First-principles data

Q: What does r2SCAN+U give for Y3Ti3O8Se2 [P21/m]?
A: The electron effective mass along [010] is 0.84 m_e, the effective electron mass in the a direction is 2.6 m_e and the conduction-band effective mass normal to the (001) plane is 42 m_e.

Task: estimate the r2SCAN+rVV10 result for Rb<sub>3</sub>PaS<sub>8</sub> [I-42m].
Answer: electron effective mass in the ab plane 11 m_e and electron effective mass along c 14 m_e

Q: What does r2SCAN+rVV10 give for C<sub>24</sub>H<sub>36</sub>F<sub>3</sub>NO<sub>2</sub> [P1]?
A: The m<sub>e</sub>* at 9° from b is 4.8 m_e, the electron effective mass at 18° from the c axis is 14 m_e and the CB effective mass m<sub>e</sub>* at 13° from the a* direction is 21 m_e.

Task: estimate the r2SCAN+rVV10 result for BiSb<sub>3</sub>Te<sub>6</sub> [P2<sub>1</sub>/m].
Answer: electron effective mass along [010] 0.22 m_e, electron m* at 8° relative to [101] 0.30 m_e and electron m* at 12° relative to [10−1] 0.54 m_e

Task: estimate the r2SCAN+rVV10 result for NbP<sub>2</sub>Se<sub>6</sub> [P1].
Answer: electron m* at 13° relative to the a axis 1.1 m_e, electron m* at 9° relative to [01−1] 1.4 m_e and electron m* at 13° relative to [1−1−1] 5.3 m_e

Task: estimate the r2SCAN+rVV10 result for Rb<sub>2</sub>NaInAs<sub>2</sub> [Ibam].
Answer: electron effective mass along c 0.15 m_e, effective electron mass in the a direction 0.16 m_e and electron effective mass along [010] 0.17 m_e

Q: What does r²SCAN give for olivine-type Mg<sub>2</sub>GeSe<sub>4</sub>?
A: The electron effective mass along c is 0.40 m_e, the electron effective mass along [010] is 0.48 m_e and the effective electron mass in the a direction is 0.70 m_e.

Q: What does r2SCAN+U give for BaSr<sub>2</sub>Fe<sub>2</sub>O<sub>6</sub> [I4/mmm]?
A: The electron effective mass in the ab plane is 0.97 m_e and the electron effective mass along c is 1.5 m_e.

Q: What does r2SCAN+rVV10 give for AgUBr<sub>6</sub> [P-31m]?
A: The electron effective mass in the ab plane is 8.6 m_e and the electron effective mass along c is 4.1 m_e.

Q: What does r2SCAN+U give for Na2SrWF8 [Pmmm]?
A: The effective electron mass in the a direction is 0.63 m_e and the electron effective mass along [010] is 44 m_e.

Q: What does r²SCAN give for Cu<sub>2</sub>HfSe<sub>2</sub>S [C2/m]?
A: The electron effective mass along [010] is 0.42 m_e, the electron m* at 10° relative to [101] is 1.2 m_e and the electron effective mass at 24° from the c axis is 3.0 m_e.

Task: estimate the r²SCAN result for MgZrMo<sub>3</sub>O<sub>12</sub> [Pna2<sub>1</sub>].
Answer: electron effective mass along c 1.3 m_e, effective electron mass in the a direction 2.8 m_e and electron effective mass along [010] 2.9 m_e